First-principles data

Q: What does HSE06 give for tetragonal NaAlSe$_2$ (I4/mcm)?
A: The calculated smallest direct gap is 3.648 eV.

Task: estimate the r²SCAN+D4 result for tetragonal LiZn$_2$GaS$_4$ (I$\bar{4}$2m).
Answer: calculated smallest direct gap 3.165 eV

Task: estimate the HSEsol result for cubic Rb$_2$AuBr (Fm$\bar{3}$m).
Answer: calculated smallest direct gap 3.720 eV and harmonic mean of the directional hole effective masses 0.897 m_e

Q: What does HSE06 give for monoclinic Ac$_2$YTl$_3$Te$_6$ (C2/m) (+2% biaxial strain in the (010) plane, other dimensions held)?
A: The calculated smallest direct gap is 2.217 eV, the ΔE vs. the undeformed cell is 6.041 meV atom⁻¹ and the average in-plane stress (tensile positive) is 1.187 GPa.

Task: estimate the TASK result for MgCaO2 (Pmmn).
Answer: calculated smallest direct gap 6.069 eV

Q: What does MGGAC give for YSc2InN4 (Pmmm)?
A: The calculated smallest direct gap is 1.378 eV.

Task: estimate the GW (G0W0@HSE06) result for cubic AlNbO$_4$ (F$\bar{4}$3m).
Answer: calculated smallest direct gap 7.728 eV

Q: What does GW (G0W0@r²SCAN) give for K2AlH5 (P4/mmm)?
A: The calculated smallest direct gap is 5.223 eV.

Task: estimate the DD-PBE0 result for hexagonal ordered Rb$_{0.5}$Cs$_{0.5}$YSe$_2$ (P$\bar{6}$m2).
Answer: calculated smallest direct gap 3.962 eV

Q: What does vdW-DF-C09 give for cubic Cs$_2$KRhCl$_6$ (Fm$\bar{3}$m)?
A: The calculated smallest direct gap is 1.627 eV.

Q: What does GW (G0W0@r²SCAN) give for monoclinic ZnCd$_5$S$_4$Se$_2$ (Cm)?
A: The calculated smallest direct gap is 2.022 eV.

Task: estimate the AM05 result for orthorhombic AgTlTe (Pnma) (+1.6% biaxial strain in the (001) plane).
Answer: calculated smallest direct gap 0.608 eV